compound & space group & theory & result \\
\hline
MgLi2SiSTe3 & Cm & PET-OMAD-S+D3(BJ) (machine-learned potential) & arithmetic mean of the Voigt and Reuss shear moduli 10.99 GPa; VRH Young's modulus 29.90 GPa; max. Γ phonon freq. (computed cell) 477.6 1/cm; Poisson's ratio (Voigt–Reuss–Hill average) 0.360; longitudinal wave velocity of the polycrystalline aggregate 3.577 km/s; v$_t$ (polycrystal) 1.671 km/s \\
Tl$_3$Rb$_2$KI$_6$ & C2/m & PET-OMAD-S (machine-learned potential) & arithmetic mean of the Voigt and Reuss shear moduli 5.99 GPa; VRH Young's modulus 15.89 GPa; max. Γ phonon freq. (computed cell) 98.81 1/cm; enthalpy of mixing ΔH$_{mix}$ from the R$\bar{3}$m end members RbTlI$_2$ and KTlI$_2$ 0.594 meV/atom; Poisson's ratio (Voigt–Reuss–Hill average) 0.327; longitudinal wave velocity of the polycrystalline aggregate 2.149 km/s \\
Ni$_{16}$RhIrTa$_4$ & P$\bar{1}$ & MACE-MPA-0 (machine-learned potential) & arithmetic mean of the Voigt and Reuss shear moduli 88.59 GPa; VRH Young's modulus 234.2 GPa; max. Γ phonon freq. (computed cell) 235.7 1/cm; enthalpy of mixing ΔH$_{mix}$ from the C2/m end members Ta$_2$RhNi$_8$ and Ta$_2$IrNi$_8$ -0.644 meV/atom; Poisson's ratio (Voigt–Reuss–Hill average) 0.322; longitudinal wave velocity of the polycrystalline aggregate 5.318 km/s \\
Li3Al2GaS6 & Cm & SevenNet-l3i5 (machine-learned potential) & arithmetic mean of the Voigt and Reuss shear moduli 15.84 GPa; VRH Young's modulus 43.56 GPa; max. Γ phonon freq. (computed cell) 450.2 1/cm; enthalpy of mixing ΔH$_{mix}$ from the R3m end members LiAlS$_2$ and LiGaS$_2$ -3.000 meV/atom; Poisson's ratio (Voigt–Reuss–Hill average) 0.375; longitudinal wave velocity of the polycrystalline aggregate 5.516 km/s \\
MgCaC$_3$ & Pmn2$_1$ & Hartree-Fock & arithmetic mean of the Voigt and Reuss shear moduli 33.73 GPa; VRH Young's modulus 87.50 GPa; max. Γ phonon freq. (computed cell) 1849 1/cm; Poisson's ratio (Voigt–Reuss–Hill average) 0.297; longitudinal wave velocity of the polycrystalline aggregate 7.373 km/s; v$_t$ (polycrystal) 3.961 km/s \\
Zn$_5$AuPdY & C2/m & PET-MAD-S 1.6 (machine-learned potential) & arithmetic mean of the Voigt and Reuss shear moduli 20.40 GPa; VRH Young's modulus 56.66 GPa; max. Γ phonon freq. (computed cell) 215.1 1/cm; Poisson's ratio (Voigt–Reuss–Hill average) 0.389; longitudinal wave velocity of the polycrystalline aggregate 3.606 km/s; v$_t$ (polycrystal) 1.538 km/s \\
ZnLiRbSe$_2$ & I$\bar{4}$m2 & PET-OMAD-S (machine-learned potential) & arithmetic mean of the Voigt and Reuss shear moduli 17.32 GPa; VRH Young's modulus 42.81 GPa; C$_{11}$ 65.71 GPa; C$_{12}$ 8.38 GPa; C$_{13}$ 14.71 GPa; C$_{33}$ 40.14 GPa \\
ZrBa$_6$O$_8$ & Fm$\bar{3}$m & r²SCAN & arithmetic mean of the Voigt and Reuss shear moduli 41.62 GPa; VRH Young's modulus 106.5 GPa; C$_{11}$ 138.4 GPa; C$_{12}$ 51.18 GPa; C$_{44}$ 40.36 GPa; Poisson's ratio (Voigt–Reuss–Hill average) 0.279 \\
PtCo8 & I4/mmm & PET-OMat-S (machine-learned potential) & arithmetic mean of the Voigt and Reuss shear moduli 93.16 GPa; VRH Young's modulus 236.2 GPa; C$_{11}$ 324.1 GPa; C$_{12}$ 54.31 GPa; C$_{13}$ 132.0 GPa; C$_{33}$ 238.9 GPa \\
Al$_3$GaIn$_3$N$_7$ & Cm & PET-OMAD-S (machine-learned potential) & arithmetic mean of the Voigt and Reuss shear moduli 77.36 GPa; VRH Young's modulus 200.3 GPa; max. Γ phonon freq. (computed cell) 737.8 1/cm; enthalpy of mixing ΔH$_{mix}$ from the Imm2 end members In$_4$Al$_3$N$_7$ and Ga$_4$Al$_3$N$_7$ 15.94 meV/atom; Poisson's ratio (Voigt–Reuss–Hill average) 0.294; theoretical Vickers hardness (H$_v$, empirical model) 11.68 GPa \\
SiTeI & C2/m & HSE06+D3(BJ) & arithmetic mean of the Voigt and Reuss shear moduli 13.24 GPa; VRH Young's modulus 32.77 GPa; Poisson's ratio (Voigt–Reuss–Hill average) 0.237 \\
NiTiGe half-Heusler & - & MACE-MPA-0+D3(BJ) (machine-learned potential) & arithmetic mean of the Voigt and Reuss shear moduli 70.49 GPa; VRH Young's modulus 182.7 GPa; C$_{11}$ 227.4 GPa; C$_{12}$ 109.9 GPa; C$_{44}$ 79.61 GPa; Poisson's ratio (Voigt–Reuss–Hill average) 0.296 \\